First-principles data

Formula; Symmetry; System; Functional; Remark; Result
ZrTiSe4; P2/m; Ag_Zr defect, 1 in 4; DFT-r2SCAN; -; density of states within about 0.4 eV of the Fermi energy 0.292 states/eV per atom
Cs2VBr6; Fm-3m; Te_Br defect, 1 in 24; DFT-HSE06; -; "density of states within about 0.4 eV of the Fermi energy 0.005 states/eV per atom; total magnetic moment per cell 3 μB; maximum local spin moment 1.886 μB"
Ir2AuTe4; Fd-3m; -; optB86b-vdW; -; density of states within about 0.4 eV of the Fermi energy 0.384 states/eV per atom
Mo3Al8; C2/m; W_Mo defect (11-fold site), 1 in 9; mBEEF; doubtful: the average over energy may be far from the value at the Fermi level itself, and can even change the other way; density of states within about 0.4 eV of the Fermi energy 0.164 states/eV per atom